Calculated properties

Calculations on a C atom (bonded to 2 O and C) of intact adsorbed acetic acid on uncovered (100) face of copper (coverage 0.99 per nm²) with PBEsol ΔSCF on r2SCAN+rVV10 geometries yield a C 1s BE (vs. EF, one-point calibration to experiment) of 287.74 eV.

With r2SCAN ΔSCF on r2SCAN+rVV10 geometries, we obtain for a C atom (in C3H9ClSbSeSi; bonded to 3 H and Si; one of 3 alike) of the adsorbed product of the step O-SbCl2* + Se(SiMe3)2 → O-SbCl(Se(SiMe3))* + SiMe3Cl (earlier: SbCl3 binds at O-H and loses Cl as HCl) on low-cristobalite SiO2 (101) facet terminated by single silanols at 4.9/nm² (coverage 0.61 per nm²) (remark: not checked against measurements; the product may have lower forms) an initial-state part of the C 1s shift (relative to C bonded to 3 H and Si in gaseous Se(SiMe3)2) of 0.23 eV.

With RPBE//r2SCAN+rVV10, we obtain for the removal of one surface atom as CF(g) on diamond(100)-(2×1), with one H on each dimer atom, after replacing 1.0 H per nm² by F (1.01 nm² cell) (remark: not checked against measurements; an upper bound) a ΔE_removal at the most favorable site found, with any ligands drawn from the surface of 8.22 eV.

Calculations on an O atom (bonded to 1 In and 2 Ga; 2.60 Å from the defect) at interstitial H (charge -1; as H on metal; nearest metals Ga at 1.6 Å, Ga at 1.7 Å, Ga at 2.7 Å, Ga at 3.1 Å and Ga at 3.1 Å) in amorphous In-Ga oxide (In:Ga = 1:5) with r²SCAN (remark: not checked against measurements; a learned potential made the glass; usually not the lowest form at this charge; without the cell's charged background, about 0.2 eV higher per unit of positive charge; with the core hole its sign may differ) yield an initial-state O 1s core-level binding energy shift relative to the O average in the defect-free film of -0.65 eV and an initial-state ΔBE(O 1s) vs. the same atom without the defect of -0.25 eV.

With PW6B95-D3(BJ)//ωB97X-D3(BJ), we obtain for the gas-phase protolysis NbCp(CO)4 + CH3OH → Nb(CH3O)(CO)4 + CpH (remark: the same calculation in ωB97M-V missed its lab check on activation energies; the saddle lies below the separated products) an enthalpy of the singlet transition state relative to the separated reactants at 298 K of 126.9 kJ/mol.

Calculations on the gas-phase dissociative electron attachment e⁻ + Ge(allyl)Me3 → GeMe3⁻ + allyl with CCSD(T)//ωB97X-D3(BJ) (remark: not checked against measurements) yield a minimum energy thermochemically required for the reaction at 0 K of 1.62 eV.

Calculations on nitrogen vacancy (V_N) in the vicinity of the Si3N4/Si(001) interface (2.1 Å into the amorphous Si3N4 from interface 1, at a site bonded to 3 Si, Fermi level at the VBM of Si, against N2 molecules) with HISS (remark: one site in one model; a lower state of another sort isn't counted; not checked against measurements) yield a ΔHf (q = +1) of 3.48 eV.

With PBEsol on HSE06 geometries, we obtain for N on the O site paired with a vacant O site in θ-Al2O3 (charge 0, spin 1/2, on the O site with 3 Al at a mean 1.83 Å and the O site with 4 Al at a mean 1.93 Å, about Cs symmetry, nucleus: N with 4 Al at 1.83 to 1.92 Å, part of the defect, 4.12 Å from the atom with the most spin) (remark: this charge is never the stable one) an isotropic hyperfine parameter A_iso of ¹⁴N of 10.2 MHz, a ¹⁴N dipolar HFCC A_dip (A∥ = A_iso + 2A_dip) of 1.98 MHz, a ¹⁴N nuclear quadrupole coupling constant of 1.17 MHz and a spin density integrated over the atom's Voronoi cell of 0.041 electrons.

With r2SCAN+rVV10, we obtain for W(CO)6 on NH-terminated θ-TaN(0001), a complete NH layer occupying the next N sites (coverage 1.12 per nm², intact) (remark: an idealized termination) a smallest interatomic distance between non-bonded adsorbate O and surface H atoms of 2.45 Å.

With HSE06, we obtain for N on the O site in rhombohedral perovskite LaAlO3 (net spin 0 μB at charge +3 and 1 μB at charge +2, in a metastable form at charge +2) (remark: it has rearranged away from the named sites; one charge is never the lowest (negative U); such barriers missed their lab check, and real ones can be far lower) a classical h⁺ capture barrier (CCD curve crossing, q_initial = +2) of 2.07 eV.

Calculations on CH3N(CH2)CH2CH2N(CH3)CH3 adsorbed on Co/Si-terminated CoSi2(110) with rev-vdW-DF2 (remark: this method missed its lab check) yield a ΔEf (vs. CH4(g), NH3(g), H2(g)) of 4.49 eV.

With PBEsol on r2SCAN geometries, we obtain for dissolved Ga in Ta2N (P-31m) (rich limits set by the pure elements or spontaneous vacancies, ignoring other compounds) (remark: not checked against measurements) an activation energy for interstitial diffusion at equilibrium under Ta-rich conditions, referenced to the most stable site of 4.63 eV and an activation energy for interstitial diffusion at equilibrium under N-rich conditions, referenced to the most stable site of 6.21 eV.

With LAK on r2SCAN geometries, we obtain for an O atom (bonded to 4 Zn; 2.84 Å from the defect) at interstitial H (charge -1; as H on metal; nearest metals Zn at 1.6 Å, Zn at 1.7 Å, Zn at 2.7 Å, Zn at 2.9 Å and Zn at 3.0 Å) in amorphous Ga-Zn-O with Ga:Zn = 1:5 (remark: such values missed their lab check; a learned potential made the glass; usually not the lowest form at this charge; includes a lasting rearrangement of the glass) a ¹⁷O quadrupole coupling constant (C_Q) of 2.94 MHz.

Calculations on F adsorbed on clean GaN(10-10), coverage 8.1 nm⁻² (0.99 nm² cell) with rev-vdW-DF2//r2SCAN+rVV10 (remark: a rebuilt layer, which a real surface needn't reach) yield a modification-induced vacuum level shift, measured against the potential deep inside the slab of 1.67 eV.

With HSE06-D3(BJ)//r2SCAN+rVV10 with a ωB97M-V cluster correction, we obtain for the etch step (*Si)3SiH + NF2(g) → (*Si)3Si• + NHF2(g) (NF2• taking H) on slab of Si(111) whose top-layer atoms are each capped with one H (1.15 nm² cell) (remark: r2SCAN+rVV10 missed its lab check on barriers; semilocal DFT tends to lower or remove radicals' barriers) an activation energy Ea with respect to the adsorbed reactant state of 0.69 eV, a saddle-point energy relative to the separated-reactant asymptote of 0.59 eV, an activation energy of the reverse reaction starting from the adsorbed products of 0.61 eV and an overall activation energy (maximum energy rise from any state to any later state, desorption included) of 0.69 eV.

Calculations on the reaction Ru(CH2CHCHCH2)(PhEt)* → Ru(CH2CHCHCH)(PhEt)* + H* on Ru(10-11) (PhEt: ethylbenzene) with harmonic transition-state theory on optB88-vdW//rev-vdW-DF2 (remark: the same calculation in rev-vdW-DF2 missed its lab check on barriers; an adsorbate's ring lies on the surface, and has nearly left its metal) yield a lg(k_fwd/s⁻¹) at 200 °C of 9.9, a lg(k_fwd/s⁻¹) at 300 °C of 10.5 and a lg(k_fwd/s⁻¹) at 400 °C of 10.9.

With rev-vdW-DF2//r2SCAN+rVV10, we obtain for the etch step (*NH)2(*O)SiF + HCl(g) → (*NH)2SiClF + *OH (HCl breaking the Si-O back bond) on amorphous Si2N2O with 1.7 NH2, 3.4 OH and 3.4 NH per nm² (at the Si that starts bonded to F at 1.59, O at 1.64, N at 1.69 and N at 1.71 Å, whose 1.64 Å bond breaks, 1.18 nm² cell) (remark: not checked against measurements; a proton is already shared or passed in the adsorbed state; one patch of a glass that a learned potential made; one site of one small amorphous model; the surface is metastable, as it has a lower form) a reactant adsorption energy (negative if bound) of -0.85 eV.

Calculations on P on the S site in ordered ZnSe0.25S0.75 (P-43m) (an ordered alloy) with DD-RSH-CAM yield a nearest-neighbour P–S distance, charge state +3 of 2.13 Å, a Δr(P) from the lattice site, q = +3 of 1.49 Å, a nearest-neighbour P–Se distance, charge state +2 of 2.29 Å, a Δr(P) from the lattice site, q = +2 of 0.90 Å, a nearest-neighbour P–Zn distance, charge state +1 of 2.33 Å and a Δr(P) from the lattice site, q = +1 of 0.77 Å.

Calculations on interstitial hydrogen near the interface between amorphous Al2O3 and monolayer MoS2 (0.1 Å into the monolayer MoS2 from interface 2, bonded to 1 O at charge +1, bonded to 1 Al at charge -1) with TASK (remark: one site in one model; one charge is only metastable; includes a wider rearrangement of the stack; not converged with the cell's size; its depth differs with its charge; the same calculation in HSE06 missed its lab check) yield a defect level (+1/0) above the valence band edge of monolayer MoS2 of 4.02 eV.

Calculations on a C atom (in C5H5; bonded to H and 2 C, and to Ti of the surface; one of 5 alike) of reacted HfCp(NMe2)3 (split into C6H18HfN3 (on Si and Ti) and C5H5 (on Ti)) on clean C54-TiSi2(001) (coverage 0.64 per nm²) with r2SCAN ΔSCF on r2SCAN+rVV10 geometries (remark: not checked against measurements; the thin slab distorts; the surface is metastable, as it has a lower form; other products may be lower) yield a core-level C 1s binding-energy shift (relative to C bonded to H, 2 C and Hf in gaseous HfCp(NMe2)3, after adding the adsorbate-free surface's work function) of -1.69 eV, an initial-state part of the C 1s shift (relative to C bonded to H, 2 C and Hf in gaseous HfCp(NMe2)3, after adding the adsorbate-free surface's work function) of 0.61 eV and a final-state (screening) part of the C 1s shift (relative to C bonded to H, 2 C and Hf in gaseous HfCp(NMe2)3, after adding the adsorbate-free surface's work function) of -2.30 eV.

With rev-vdW-DF2, we obtain for the reaction SiN(CH3)2* + H* → HN(CH3)2* + Si* on Si-terminated ZrSi2(021) (axes c < a < b) (remark: this method missed its lab check; the saddle is only one stage's, and another may be higher; DFT didn't follow the whole path) a reaction barrier referenced to the separately adsorbed reactants of 1.75 eV.

Calculations on a Si atom (bonded to 4 C at 1.88 to 1.94 Å; 3.4 Å from the defect's centre; 3.7 Å into the 4H-SiC from the interface) at interstitial H (charge +1; 3.3 Å into the 4H-SiC from the interface) in a stack of nitrided SiO2 on 4H-SiC(11-20) with HSE06 (remark: one small model of the interface) yield an IAO partial charge on Si in the ground state of 1.04 e.

With DD-PBE0 on HSE06 geometries, we obtain for Mg on the Si site paired with Sc on the Si site in 4H-SiC (4H polytype, charge +1, spin 2, on the hexagonal site of Si and the quasi-cubic site of Si, about Cs symmetry) (remark: the ground state is unsure) a total net spin on carbon atoms of 3.56 electrons, a total net spin on magnesium atoms of 0.15 electrons, a total net spin on scandium atoms of 0.13 electrons and a total net spin on silicon atoms of 0.16 electrons.

Calculations on an F atom (in ClF; bonded to Cl) of reacted ClF3 (split into ClF2 (on O and Zn) and F (on Zn)) on fluorinated wurtzite ZnO(10-10), with 11.9 F per nm² (coverage 0.75 per nm²) with r2SCAN ΔSCF on r2SCAN+rVV10 geometries (remark: its lab check passed, but had no case like this; the surface is metastable, as it has a lower form; other products may be lower; less sure, as electrons probably drifted into a level that the hole pulls down) yield an EB(F 1s) (adsorbate-free surface E_vac = 0, calibrated to one experimental line) of 692.77 eV.

With LAK on r2SCAN geometries, we obtain for an O atom (bonded to 1 In, 1 Ga and 1 Zn; 3.89 Å from the defect) at an O vacancy (charge +2; the missing O was bonded to 1 In and 2 Ga; nearest metals Ga at 2.1 Å, In at 2.1 Å, Ga at 2.6 Å, Ga at 3.0 Å and In at 3.5 Å) in amorphous In-Ga-Zn-O (In:Ga:Zn = 1:4:1) (remark: such values missed their lab check; a learned potential made the glass) a ¹⁷O quadrupole coupling constant (C_Q) of 4.67 MHz.

With HSE06, we obtain for Si on the Al site paired with a vacant Al site in wurtzite AlN (P63mc) (charge +1, spin 3/2, about C1 symmetry, nucleus: N with 3 Al at 1.87 to 1.89 Å, with the most spin) (remark: the ground state is unsure) a PAW-sphere p spin population of the atom of 0.522 electrons.

With r2SCAN on HSE06 geometries, we obtain for Al on Hf's site next to N on O's site in HfZrO4 (Pc) (polar orthorhombic phase, Hf and Zr in alternate (001) planes, charge +1, spin 1/2, on the O site with 2 Hf and 1 Zr at a mean 2.11 Å, about C1 symmetry, nucleus: O with 2 Zr at 2.03 to 2.15 Å and 1 Hf at 2.09 Å, 2.61 Å from the atom with the most spin) (remark: in a test radical the isotropic part was over 25% off the all-electron value) a ¹⁷O Fermi contact term of -11.1 MHz and an anisotropic part b of the ¹⁷O hyperfine interaction (A∥ = a_iso + 2b) of -5.60 MHz.

Calculations on the reaction Al(N(CH3)2)2Cl* → Al(N(CH3)2)Cl* + N(CH3)2* on Al/Cu-terminated θ-CuAl2(101) with r2SCAN+rVV10//rev-vdW-DF2 (remark: the same calculation in rev-vdW-DF2 missed its lab check) yield an activation energy (Ea) relative to the adsorbed reactant state of 0.63 eV and a saddle-point energy with respect to the gaseous reactant of -2.17 eV.

With PBE0-D3(BJ) on a saddle from the learned potential OrbMol-v2, we obtain for gas-phase silyl group transfer between CrO2Cl2 and SiH2Cl2 producing CrO2(SiHCl2)Cl and HCl (remark: not checked against measurements; DFT didn't confirm this saddle) an electronic energy of the singlet transition state relative to the separated reactants of 122.9 kJ/mol.

With r2SCAN+rVV10, we obtain for the reaction Ga* + 3 F* + Hdmae(g) → Ga vacancy + GaF2(dmae)(g) + HF(g) (dmae = 2-dimethylaminoethoxide) at a top Ga atom (originally bonded to 5 F) on 5-coordinated surface site of GaF3 (01-12) (2.01 nm² cell) (remark: this method missed its lab check on which materials etch) an overall reaction energy per atom removed of 3.66 eV.

Calculations on interstitial H in amorphous In2O3 (in cells of 150 atoms) (150-atom sample no. 6, Fermi level at the conduction band minimum, against ½H2) with HSE06 (relaxed in HSE06) (remark: a learned potential made the glass; the activation energy is too high, to judge by measurements on In-Ga-Zn oxides) yield a formation energy of the most stable site plus percolation barrier for migration, charge +1 of -0.27 eV.

Calculations on an O atom (bonded to 1 In, 1 Ga and 1 Zn; 2.93 Å from the defect) at an O vacancy holding one H (charge -1; as H on metal; the missing O was bonded to 2 In, 1 Ga and 1 Zn; nearest metals In at 1.8 Å, In at 2.2 Å, Ga at 2.4 Å, Zn at 2.8 Å and Zn at 3.4 Å) in amorphous In-Ga-Zn oxide (In:Ga:Zn = 2:1:3) with LAK on r2SCAN geometries (remark: such values missed their lab check; a learned potential made the glass; it may ionize in a larger cell; metals trap two of the electrons, and in HSE06 such forms are almost never as stable as charge +1; includes a lasting rearrangement of the glass) yield a ¹⁷O quadrupole coupling constant (C_Q) of 4.47 MHz.